Calculated properties

* (11-20)-oriented ordered Mg<sub>0.25</sub>Zn<sub>0.75</sub>O surface [P3m1, trigonal], 8.1 Å slab: PBEsol surface energy 1.1 J/m^2
* (100)-oriented Cr1 O4 Ta1 surface [Pmn2<sub>1</sub>, orthorhombic], 6.1 Å slab: MACE-MPA-0 (machine-learned potential) surface energy 1.2 J/m^2
* (11-20)-oriented Co1 Cu1 surface [P-6m2, hexagonal], 3.7 Å slab: MEAM (force field) surface energy 1.7 J/m^2
* (10-10)-oriented Al5 Mo1 surface [P6<sub>3</sub>22, hexagonal], 12.7 Å slab: PBEsol surface energy 2.1 J/m^2
* (11-20)-oriented Ge1 Sb2 Se4 surface [R-3m, rhombohedral], 3.9 Å slab: r2SCAN (remark: doubtful: it includes the strain energy of another functional's geometry) surface energy -0.2 J/m^2
* (11-20)-oriented C1 Hf1 Ti1 surface [R3m, rhombohedral], 4.7 Å slab: SevenNet-0 (machine-learned potential) surface energy 2.3 J/m^2
* Ta2WMo2 [C2/m], (100) surface, 19.4 Å film: AM05 (remark: doubtful: it includes the strain energy of another functional's geometry) surface energy 3.4 J/m^2
* cuprite (Cu<sub>2</sub>O), (111) facet, 4.9 Å slab: PET-OMAD-S+D3(BJ) (machine-learned potential) surface energy 1.3 J/m^2
* (10-10)-oriented Se1 Ti1 surface [P6<sub>3</sub>/mmc, hexagonal], 11.6 Å slab: PET-OMat-S (machine-learned potential) surface energy 0.7 J/m^2
* (100)-oriented orthorhombic MgGeN<sub>2</sub> surface, 13.8 Å slab: r2SCAN+D3(BJ)-ATM surface energy 2.0 J/m^2
* (001)-oriented epsilon-Ti<sub>2</sub>N surface, 7.6 Å slab: PET-MAD-S 1.6 (machine-learned potential) surface energy 2.9 J/m^2
* (10-10)-oriented Al3 As1 In3 P3 Sb2 surface [P31m, trigonal], 18.9 Å slab: MACE-MPA-0+D3(BJ) (machine-learned potential) surface energy 0.4 J/m^2
* (001)-oriented Mg1 N2 Ti1 surface [Pnma, orthorhombic], 10.7 Å slab: PBE+rVV10L (remark: doubtful: it includes the strain energy of another functional's geometry) surface energy 1.6 J/m^2
* (001)-oriented C1 N2 Ti3 surface [I4/mmm, tetragonal], 19.1 Å slab: WC (remark: doubtful: it includes the strain energy of another functional's geometry) surface energy 1.3 J/m^2
* (11-20)-oriented Al2 O3 surface [R-3, rhombohedral], 9.7 Å slab: MS2 (remark: doubtful: it includes the strain energy of another functional's geometry) surface energy 1.9 J/m^2 [experiment: Al2 O3 (phase not stated): mean surface energy 0.905 J/m² (polycrystal)]
* KI [Pm-3m], (110) surface, 9.2 Å film: r2SCAN+D4 (remark: doubtful: it includes the strain energy of another functional's geometry) surface energy 0.2 J/m^2 [experiment: KI (Fm-3m): surface energy 0.139 J/m² ((001) face, extrapolated to 0 K, cleavage or contact angle)]
* (11-20)-oriented Al2 In1 P3 surface [P3m1, trigonal], 8.0 Å slab: LDA (remark: doubtful: it includes the strain energy of another functional's geometry) surface energy 0.9 J/m^2
* (11-20)-oriented B1 In1 P2 surface [R3m, rhombohedral], 7.4 Å slab: PBEsol (remark: doubtful: it includes the strain energy of another functional's geometry) surface energy 0.3 J/m^2
* Cd2SeTe [P3m1], (11-20) surface, 6.8 Å film: PBE surface energy 0.2 J/m^2
* (100)-oriented Fe1 Pd1 Si2 Zr1 surface [I-4m2, tetragonal], 7.7 Å slab: PBEsol (remark: doubtful: it includes the strain energy of another functional's geometry) surface energy 2.4 J/m^2
* (100)-oriented C1 N2 Nb4 surface [I-4m2, tetragonal], 10.9 Å slab: PBEsol surface energy 1.8 J/m^2
* (0001)-oriented alpha-Ga<sub>2</sub>O<sub>3</sub> surface [R-3c, rhombohedral], 6.7 Å slab: BLYP (remark: doubtful: it includes the strain energy of another functional's geometry) surface energy 0.9 J/m^2
* In2Al3P4As [Imm2], (100) surface, 8.0 Å film: PBE (remark: doubtful: it includes the strain energy of another functional's geometry) surface energy 0.7 J/m^2
* (111)-oriented L12 Fe<sub>3</sub>Ni surface [Pm-3m, cubic], 8.3 Å slab: PBE surface energy 2.1 J/m^2
* (11-20)-oriented Cd1 Cu2 Sn1 surface [P-6m2, hexagonal], 8.4 Å slab: PET-MAD-S 1.6 (machine-learned potential) surface energy 0.9 J/m^2
* (010)-oriented Ba2 La1 Nb1 O6 surface [C2/m, monoclinic], 6.1 Å slab: PBEsol surface energy 0.9 J/m^2
* Ca2InN [Cmcm], (001) surface, 5.0 Å film: PBE surface energy 0.5 J/m^2
* ZrNiSi2 [Pmn21], (100) surface, 7.7 Å film: PET-OMat-S (machine-learned potential) surface energy 1.4 J/m^2
* (0001)-oriented hexagonal close-packed Zn surface, 7.2 Å slab: PBE (remark: doubtful: it includes the strain energy of another functional's geometry) surface energy 0.3 J/m^2 [experiment: surface energy 0.575 J/m² (hcp, single crystal, (0001) face, cleavage)]
* InAlPAs [R3m], (11-20) surface, 10.1 Å film: PBE+rVV10L (remark: doubtful: it includes the strain energy of another functional's geometry) surface energy 0.7 J/m^2
* (11-20)-oriented Ge1 Pb1 Sn2 surface [P3m1, trigonal], 4.6 Å slab: PET-OMat-S (machine-learned potential) surface energy 0.4 J/m^2
* SiC [Pmma], (100) surface, 6.0 Å film: MACE-MPA-0 (machine-learned potential) surface energy 1.6 J/m^2 [experiment: SiC (phase not stated): mean surface energy 2.8 J/m² (ceramic)]